Computed values

DD-r²SCANH gives BaAu2SiTe3Se [P1, triclinic] (-1.6% uniaxial strain along [100]) a theoretical direct band gap of 1.623 eV.
GGA-PBEsol predicts that V4Fe [I4/m, tetragonal] (at 6 GPa) has a lattice parameter a of 6.432 Å, a lattice parameter c of 2.869 Å, a ρ of 7.264 g cm⁻³, a mean NN distance of 2.472 Å and a ⟨dNN⟩ (V site, 12-fold coordination) of 2.615 Å.
r²SCAN gives wurtzite ZnS (+2% biaxial strain in the (10-10) plane, other dimensions held) a strain energy per atom of 8.344 meV per atom and a mean biaxial stress (tension positive) of 3.451 GPa.
PET-OMat-S (machine-learned potential) gives Ti2PtN [R-3m, rhombohedral] (remark: without LO-TO splitting) a highest-frequency Γ mode without LO–TO splitting of 615 cm⁻¹.